Computed values

r2SCAN with HSE06 band edges gives Mg on the Te site in MgTe2O5 (space group Pbcn) (remark: further charges may be stable) an unpaired electron count at charge -1 of 1 and an unpaired electron count at charge -2 of 0.00.

r2SCAN with HSE06 band edges predicts that a Ce-for-Ge substitution in β-Ge3N4 (space group P6_3/m) has an unpaired electron count at charge +3 of 1, an unpaired electron count at charge +2 of 0.00, an unpaired electron count at charge +1 of 1, an unpaired electron count at charge 0 of 0.00 and an unpaired electron count at charge -1 of 1.

r2SCAN+rVV10 with HSE06 band edges gives Nb on the Ag site in rubidium silver niobium sulfide Rb2AgNbS4 (space group Fddd) an unpaired electron count at charge +1 of 1, an unpaired electron count at charge 0 of 0.00 and an unpaired electron count at charge -1 of 1.

r2SCAN with HSE06 band edges gives a B-for-O substitution in m-ZrO2 (site 4e at 0.43 0.17 0.66) (remark: further charges may be stable) an unpaired electron count at charge +3 of 0.00, an unpaired electron count at charge +1 of 0.00, an unpaired electron count at charge 0 of 1, an unpaired electron count at charge -1 of 0.00 and an unpaired electron count at charge -3 of 0.00.

r2SCAN with HSE06 band edges gives a Nb-for-Zr substitution in barium zirconium oxide Ba2Zr7O16 (space group R-3) (site 3a at 0 0 0) an unpaired electron count at charge +1 of 0.00, an unpaired electron count at charge 0 of 1, an unpaired electron count at charge -1 of 2 and an unpaired electron count at charge -2 of 3.

r2SCAN with HSE06 band edges gives Sr on the Bi site in SrBiO2Br (space group Cmcm) (remark: further charges may be stable) an unpaired electron count at charge 0 of 1 and an unpaired electron count at charge -1 of 0.00.

r2SCAN with HSE06 band edges predicts that Cl on O's site in Y3InO6 (space group R-3) (site 18f at 0.03 0.21 0.4) has an unpaired electron count at charge +1 of 0.00, an unpaired electron count at charge 0 of 1 and an unpaired electron count at charge -1 of 0.00.

r2SCAN with HSE06 band edges gives a N-for-P substitution in calcium indium phosphide CaIn2P2 (space group P6_3/mmc) an unpaired electron count at charge 0 of 0.00, an unpaired electron count at charge -1 of 1 and an unpaired electron count at charge -2 of 0.00.

r2SCAN+rVV10 with HSE06 band edges predicts that a Ti-for-Ta substitution in silver copper tantalum selenide AgCu2TaSe4 (space group P-42m) has an unpaired electron count at charge 0 of 1 and an unpaired electron count at charge -1 of 0.00.

r2SCAN with HSE06 band edges gives a Pb-for-Bi substitution in bismuth zinc vanadium oxide BiZn2VO6 (space group P-1) an unpaired electron count at charge +1 of 0.00, an unpaired electron count at charge 0 of 1 and an unpaired electron count at charge -1 of 0.00.

r2SCAN with HSE06 band edges predicts that Mg on Ga's site in alpha-GaPO4 (space group P3121) (remark: further charges may be stable) has an unpaired electron count at charge 0 of 1 and an unpaired electron count at charge -1 of 0.00.

r2SCAN+rVV10 with HSE06 band edges predicts that a Cl-for-O substitution in TaOI2 (space group C2/m) has an unpaired electron count at charge +1 of 0.00 and an unpaired electron count at charge 0 of 1.

r2SCAN with HSE06 band edges predicts that a Eu-for-La substitution in lanthanum scandium aluminum oxide La2ScAlO6 (space group P2_1/c) has an unpaired electron count at charge 0 of 6 and an unpaired electron count at charge -1 of 7.

r2SCAN with HSE06 band edges gives an O self-interstitial in In2TeO6 (space group P321) an unpaired electron count at charge +2 of 0.00, an unpaired electron count at charge +1 of 1, an unpaired electron count at charge 0 of 0.00 and an unpaired electron count at charge -2 of 0.00.

r2SCAN with HSE06 band edges gives F on O's site in Tl2(IO3)3 (space group P-1) (site 2i at 0.32 0.84 0.33) an unpaired electron count at charge +1 of 0.00, an unpaired electron count at charge 0 of 1 and an unpaired electron count at charge -1 of 0.00.

r2SCAN with HSE06 band edges predicts that an Al self-interstitial in monoclinic AlNbO4 (space group C2/m) (remark: further charges may be stable) has an unpaired electron count at charge +3 of 0.00, an unpaired electron count at charge +1 of 0.00 and an unpaired electron count at charge 0 of 1.

r2SCAN with HSE06 band edges predicts that Y on Sn's site in YSnF7 (space group P21/c) (remark: further charges may be stable) has an unpaired electron count at charge 0 of 1 and an unpaired electron count at charge -1 of 0.00.

r2SCAN+rVV10 with HSE06 band edges gives an O-for-N substitution in C6H3N2SBr (space group P-1) (site 2i at 0.31 0.73 0.94) (remark: further charges may be stable) an unpaired electron count at charge +1 of 0.00 and an unpaired electron count at charge 0 of 1.

r2SCAN with HSE06 band edges gives a K self-interstitial in KZr(HPO4)(PO4) (space group P2/c) (remark: further charges may be stable) an unpaired electron count at charge +1 of 0.00 and an unpaired electron count at charge 0 of 1.

r2SCAN+rVV10 with HSE06 band edges gives Sn on As's site in Rb2AgAs3Se6 (space group P21/c) (site 4e at 0.34 0.54 0.37) an unpaired electron count at charge +1 of 0.00, an unpaired electron count at charge 0 of 1 and an unpaired electron count at charge -1 of 0.00.

r2SCAN+rVV10 with HSE06 band edges gives P on the Se site in AgIn3P2Se2 (space group P-4m2) an unpaired electron count at charge +1 of 0.00, an unpaired electron count at charge 0 of 1 and an unpaired electron count at charge -1 of 0.00.

r2SCAN with HSE06 band edges predicts that Sn on the Cd site in ordered CdSn0.5Si0.5P2 (space group I-4) (site 2a at 0 0 0) has an unpaired electron count at charge +2 of 0.00, an unpaired electron count at charge +1 of 1 and an unpaired electron count at charge 0 of 0.00.

r2SCAN with HSE06 band edges predicts that a vacant F site in ordered Ba0.5Sr0.5CuSeF (space group P4mm) has an unpaired electron count at charge +1 of 0.00 and an unpaired electron count at charge 0 of 1.

r2SCAN with HSE06 band edges gives interstitial Cd in MgCdO2 (space group R3m) (remark: further charges may be stable) an unpaired electron count at charge +2 of 0.00 and an unpaired electron count at charge +1 of 1.